Computed values

crystal & system & functional & remark & result \\
\hline
α-cristobalite SiO$_{2}$(101) with 4.9 single Si-OH groups per nm² & reaction O-H* + SiHCl3 → O-SiHCl2* + HCl (first ligand exchange), 1.63 nm² cell & RPBE//r2SCAN+rVV10 & not checked against measurements & adsorption energy before reaction (negative if bound) 0.20 eV; reaction energy (from the separated reactants to the separated products) -0.04 eV; reaction energy (from the separated reactants to the adsorbed products, before desorption) -0.07 eV; desorption energy of the gaseous product 0.03 eV \\
H:Si(111) surface & reaction SiHCl(g) + H* → SiH2Cl* (insertion in a surface bond) at a surface Si atom, 1.15 nm² cell & HSE06-D3(BJ)//r2SCAN+rVV10 with a CCSD(T) cluster correction & not checked against measurements & adsorption energy before reaction (negative if bound) -0.53 eV; reaction energy (from the separated reactants to the product) -2.45 eV \\